Calculated properties

According to RPBE, Sn at the Σ7 (21-30)[0001] symmetric tilt grain boundary in hcp Ru (one solute atom per 0.61 nm²) (remark: only its sign in r2SCAN was checked against measurements; the host has moments that may be an artifact) has a Δ(2γ_int) per solute atom in the Rice-Wang model, solute at its most stable site on either fracture surface (negative = embrittling) of -1.33 eV.
According to RPBE, the fcc Cu Σ17(410)[001] STGB with a solute Ti atom (solute coverage of one atom per 0.79 nm²) (remark: only its sign in r2SCAN was checked against measurements) has a Δ(2γ_int) per solute atom in the Rice-Wang model, solute at its most stable site on either fracture surface (negative = embrittling) of 0.35 eV.
At the RPBE level, Sn at the Σ3 (112)[1-10] symmetric tilt grain boundary in bcc Mo (one solute atom per 0.73 nm²) (remark: only its sign in r2SCAN was checked against measurements) shows a Δ(2γ_int) per solute atom in the Rice-Wang model, solute at its most stable site on either fracture surface (negative = embrittling) of -2.25 eV.